formula & symmetry & case & functional & m_Al, lowest-energy state [μB] & defect-induced volume change upon relaxation, lowest-energy state [Å³] & shortest Al-Ru distance in the lowest-energy state [Å] & shortest Al-Si distance in the lowest-energy state [Å] \\
\hline
RuSi & Pm-3m & Al migration by the interstitial mechanism & r²SCAN & 0 & 25.3 & 2.59 & 2.70 \\